Calculated properties

InGaZnO4 in the amorphous phase, O atom (of a hydroxyl; neighbours Ga at 1.92 Å (which has 4 O), Zn at 2.16 Å (5 O); H at 0.975 Å; 0.97 Å from the defect) at interstitial H (charge +1; as a hydroxyl; nearest metals Ga at 2.3 Å, Zn at 2.4 Å, Zn at 2.6 Å, In at 2.8 Å and In at 2.8 Å) by r2SCAN with half a core hole (remark: such values missed their lab check; a learned potential made the glass; includes a lasting rearrangement of the glass) -> defect-induced shift of the same atom's O K-edge onset 1.87 eV, shift of the intensity-weighted mean energy of the O K-edge absorption vs. the same atom with the defect absent 1.63 eV